First-principles data

CNH2 adsorbed on the nitrogen-terminated (10-11) face of epsilon-phase TaN; rev-vdW-DF2; nearest surface Ta distance from adsorbate C 2.12 Å; nearest surface Ta distance from adsorbate N 2.31 Å; d(C–N) in the adsorbate 1.44 Å; longest nitrogen-hydrogen bond length in the adsorbate 1.03 Å
C2H4 adsorbate on the clean (110) surface of tantalum, molecular adsorption, coverage 0.81 nm⁻²; rev-vdW-DF2 (remark: at best metastable, as a reacted form is lower in r2SCAN+rVV10); minimum C-Ta distance between adsorbate C and surface Ta 2.27 Å